Calculated properties

SnScSbTe4, neutral Sn-on-Sb antisite in a sheet, 28-atom cell, from the pure elements / GGA-PBE (remark: doubtful: it includes the strain energy of another functional's geometry) / defect formation enthalpy ΔHf -0.29 eV
ordered Co2Hf0.5Zr0.5Si2 in C2/m / GGA-PBE / formation energy per atom -0.79 eV/atom
ilmenite NiTiO3 in R-3, (0001) surface, 13.6 Å film / r2SCAN meta-GGA (remark: not the ground state) / ionization energy 7.47 eV
aluminum indium gallium arsenide AlInGa4As6 in C222 / GGA-PBE / compression modulus 60 GPa
lithium bromide in I4/mmm, neutral Li vacancy (V(Li)), in-plane strain: +2% biaxial, plane: (001), cell size: 32 atoms, μ_Br at the Br-rich limit / MACE-MPA-0+D3(BJ) (machine-learned potential) / defect formation enthalpy ΔHf -0.06 eV
SiO2 in C2 / revPBE / theoretical widest DOS gap near the Fermi level EF 6.542 eV / theoretical energy gap between occupied and unoccupied states 6.542 eV [lab value: SiO2 (amorphous): band gap 8.9 eV (approximate)]
Al2SbAs in P-4m2 / HSE06 hybrid DFT / theoretical E_gap 1.42 eV
ordered CuIn0.25Ga0.75O2 in C2/m, neutral Cu-on-Ga antisite defect (Cu(Ga)) (site 1 of 2), 32-atom supercell / r²SCAN+D4 / highest spin moment of any atom 0.847 μ_B